First-principles data

Si, Auᵢ, charge 0, spin 1/2, about Td symmetry, nucleus: Si with 4 Si at 2.35 to 2.36 Å, 4.55 Å from the atom with the most spin, mean of 12 alike / r²SCAN on HSE06 geometries (remark: this charge is never the stable one; probably depends on the cell's size) / site spin magnetisation (Voronoi-cell integration) 0.011 electrons
beta-SiC, V_C-O_C, 3C polytype, charge +1, spin 1/2, about Cs symmetry, nucleus: Si with 4 C at 1.88 to 1.91 Å, 3.06 Å from the atom with the most spin, mean of 2 alike / r²SCAN on HSE06 geometries / site spin magnetisation (Voronoi-cell integration) 0.007 electrons
monoclinic HfO₂ in P2₁/c, monoclinic, W_Hf, charge +1, spin 1/2, about C1 symmetry, nucleus: W with 7 O at 1.91 to 2.21 Å, part of the defect and with the most spin / PBEsol on HSE06 geometries / site spin magnetisation (Voronoi-cell integration) 0.694 electrons